Calculated properties

We ran HSE on an oxygen divacancy in magnesium oxide (most stable geometry for each charge state) (remark: not checked against measurements) and found that its E(0/+1) - E_VBM is 4.03 eV, its pressure coefficient of ε(+1/0) − E_V is -2 meV/GPa and its pressure coefficient of E_C − ε(+1/0) is 67 meV/GPa.
We ran DD-r2SCAN on the complex formed by Ge at the Al position and O at the N position in aluminum nitride (most stable geometry for each charge state) (remark: not checked against measurements) and found that its E(-2/0) - E_VBM is 5.96 eV, its pressure coefficient of ε(0/-2) − E_V is 25 meV/GPa and its pressure coefficient of E_C − ε(0/-2) is 19 meV/GPa.
We ran DD-r2SCAN on Sn at the Al position in corundum (alumina) (most stable geometry for each charge state) (remark: not checked against measurements) and found that its E(-1/+1) - E_VBM is 7.25 eV, its pressure coefficient of ε(+1/-1) − E_V is 24 meV/GPa and its pressure coefficient of E_C − ε(+1/-1) is 26 meV/GPa.
We ran DD-PBE0 on r2SCAN geometries on one Ga interstitial in hydrogenated amorphous silicon carbide, a-SiC:H, at 42% H (most stable site in each amorphous cell, cell-averaged) (remark: not checked against measurements; the glass is a bond-switching model) and found that its E(0/+1) - E_VBM is 2.04 eV.
When S-site W in free-standing 2H-WS2 single layer is calculated with dielectric-dependent range-separated hybrid r2SCAN (remark: such values missed their lab check), the E(0/+1) - E_VBM is 1.15 eV, the donor ionization energy (0/+1) is 1.78 eV, the vacuum-referenced (+1/0) charge transition level is -5.28 eV, the acceptor ionization energy (-1/0) is 2.25 eV, the E_CBM - E(-1/0) is 0.68 eV and the vacuum-referenced (0/-1) charge transition level is -4.18 eV.
We ran r2SCAN with HSE06 band edges on N in an interstitial position in hexagonal lanthanum oxide (space group P-3m1, no. 164) (remark: a lower state may be missing; r2SCAN misplaces the host's 4f levels; the host's gap may be too narrow) and found that its acceptor ionization energy (-1/0) is 2.46 eV and its E_CBM - E(-1/0) is 2.82 eV.
When Ni in an interstitial position in polar orthorhombic zirconia is calculated with r2SCAN with HSE06 band edges (remark: a lower state may be missing; less sure for a partly filled d or f shell; the host's gap may be too narrow), the E(0/+1) - E_VBM is 3.79 eV, the donor ionization energy (0/+1) is 1.70 eV, the E(-2/0) - E_VBM is 4.60 eV and the E_CBM - E(-2/0) is 0.90 eV.
We ran DD-r2SCAN on substitutional vanadium in silicon (total magnetic moment 1 μB for q = 0 and 2 μB for q = -1) (remark: the spin is unsure) and found that its acceptor ionization energy (-1/0) is 0.22 eV and its E_CBM - E(-1/0) is 0.93 eV.
We ran DD-RSH-CAM on interstitial F in rutile SnO2 (space group P42/mnm) (remark: a lower state may be missing; the guest may have taken a host atom's site; the host's gap may be too wide; this method missed its lab check) and found that its E(-1/+1) - E_VBM is 3.26 eV and its E_CBM - E(-1/+1) is 0.89 eV.
When C at the Zr position in HZO (space group P21, no. 4) (ordered alloy) is calculated with DD-RSH-CAM (remark: a charge may not be stable; the carriers may be the host's own), the E(-4/-3) - E_VBM is 5.96 eV and the E_CBM - E(-4/-3) is 0.78 eV.
When O in an interstitial position in 4H-silicon carbide (space group P63mc, no. 186) (most stable geometry for each charge state) is calculated with r²SCAN (remark: not checked against measurements), the E(0/+1) - E_VBM is 0.12 eV, the pressure coefficient of ε(+1/0) − E_V is -1 meV/GPa and the pressure coefficient of E_C − ε(+1/0) is 3 meV/GPa.
When As at the Al position in alpha-aluminum fluoride (space group R-3c, no. 167) is calculated with G₀W₀@r2SCAN + r2SCAN relaxation energies (remark: a charge may not be stable; the host's gap may be too narrow; not converged with the cell's size; not checked against measurements), the acceptor ionization energy (-1/0) is 10.84 eV.
We ran G₀W₀@r2SCAN + r2SCAN relaxation energies on Ru in an interstitial position in zinc-blende aluminum phosphide (space group F-43m, no. 216) (remark: a lower state may be missing; less sure for a partly filled d or f shell; not converged with the cell's size; not checked against measurements) and found that its E(+1/+2) - E_VBM is 1.07 eV.
When P in an interstitial position in tetragonal barium titanate is calculated with r2SCAN with HSE06 band edges (remark: the perfect host is probably unstable at 0 K; a lower state may be missing; an unsure finite-size correction; the host's gap is unsure), the E(+3/+5) - E_VBM is 1.80 eV and the E_CBM - E(+3/+5) is 1.51 eV.
We ran HSE on copper adatom on a free-standing trigonal-prismatic (2H) MoS2 monolayer (remark: such values missed their lab check) and found that its E(0/+1) - E_VBM is 1.57 eV, its donor ionization energy (0/+1) is 0.65 eV and its vacuum-referenced (+1/0) charge transition level is -4.80 eV.
We ran DD-RSH-CAM on Mg at the Y position in YAG (YAG) (space group Ia-3d, no. 230) (remark: the host's gap may be too wide; this method missed its lab check) and found that its acceptor ionization energy (-1/0) is 2.44 eV and its E_CBM - E(-1/0) is 5.65 eV.
We ran DD-RSH-CAM on B at the Si position in α-silicon nitride (Wyckoff 6c, CN = 4 (N), d_avg = 1.73 Å) (remark: this method missed its lab check) and found that its acceptor ionization energy (-1/0) is 1.61 eV and its E_CBM - E(-1/0) is 5.64 eV.
We ran HSE on vanadium on Zr's site in free-standing monolayer 1T-ZrSe2 (remark: such values missed their lab check) and found that its E(-2/-1) - E_VBM is 1.25 eV, its E_CBM - E(-2/-1) is -0.04 eV and its vacuum-referenced (-1/-2) charge transition level is -4.93 eV.
When P at the Ca position in fluorite calcium fluoride is calculated with DD-RSH-CAM (remark: the host's gap may be too wide), the E(-4/-2) - E_VBM is 10.82 eV and the E_CBM - E(-4/-2) is 2.53 eV.
We ran DD-r2SCAN on Li on Ga's site in wurtzite GaN (space group P63mc) (net spin 3 μB at charge +1 and 2 μB at charge 0) (remark: the same atoms are lower as another defect; the spin is unsure) and found that its E(0/+1) - E_VBM is 0.33 eV and its donor ionization energy (0/+1) is 3.36 eV.
When Ti in an interstitial position in monoclinic hafnium oxide (space group P21/c, no. 14) (total magnetic moment 0 μB for q = +4 and 1 μB for q = +3) is calculated with HISS (remark: this method missed its lab check), the E(+3/+4) - E_VBM is 2.42 eV and the E_CBM - E(+3/+4) is 4.16 eV.
We ran rev-vdW-DF2 on a vacancy of S beside a vacancy of S across the layer in free-standing monolayer GeS (puckered) (remark: its spin or shape changed in this method; such values missed their lab check) and found that its E(0/+1) - E_VBM is 0.15 eV, its donor ionization energy (0/+1) is 1.50 eV and its vacuum-referenced (+1/0) charge transition level is -5.00 eV.
When C in an interstitial position in arsenic triselenide (space group C2/m, no. 12) is calculated with HSE (remark: a lower state may be missing; a charge may not be stable; this method missed its lab check), the E(+2/+4) - E_VBM is 0.09 eV and the E_CBM - E(+2/+4) is 0.93 eV.
We ran DD-RSH-CAM + a hydrogenic model with r2SCAN's band mass on Zn in an interstitial position in In3AlAs4 (space group P-43m, no. 215) (ordered alloy) (remark: a lower state may be missing; spin-orbit coupling matters here, and is left out; this method missed its lab check) and found that its E(+1/+2) - E_VBM is 1.13 eV, its E_CBM - E(+1/+2) is 0.02 eV, its E(0/+1) - E_VBM is 1.15 eV and its donor ionization energy (0/+1) is 0.00 eV.